Computed values

* HfO2 (amorphous, 6.7 surface OH per nm²), surface O atom (bonded to 3 Hf, and to Al of the adsorbate; 2.5 Å below the adsorbate-free surface's top heavy atom) beside intact adsorbed AlHMe2, adsorbed at an areal density of 0.84/nm²: r2SCAN+rVV10 (remark: one small patch, and a learned potential made the glass) distance from O to its nearest bonded Hf neighbour 2.21 angstrom, max. O-Hf bond distance 2.32 angstrom, O–Al bond length to the adsorbate 1.84 angstrom